{"formula": "β-Si3N4(0001) functionalized with 6.0 NH2 and 6.0 NH per square nanometer", "case": "reaction B-N-H* + Ti(NMe2)4 → B-N-Ti(NMe2)3* + HNMe2 (next cycle's ligand exchange; following N-H* + BCl3 → N-BCl2* + HCl and then N-BCl2* + NH3 → N-BCl(NH2)* + HCl and then N-BCl(NH2)* + NH3 → N-B(NH2)2* + HCl; the grafted B is bonded to one NH of the surface), 1.50 nm² cell", "xc": "r2SCAN+rVV10", "equilibrium length of the product's newly created Ti-N bond [Å]": 1.94}